{"compound": "the reaction NH3* → NH2* + H* on Mo(110) precovered with 2.7 N(CH3)2 per nm²", "system": "1.12 nm² cell", "method": "r²SCAN+rVV10//rev-vdW-DF2", "remark": "the same calculation in rev-vdW-DF2 missed its lab check on clean surfaces' barriers; any barrier to entering the layer is left out", "TS energy vs. gas-phase reactant [eV]": -0.37}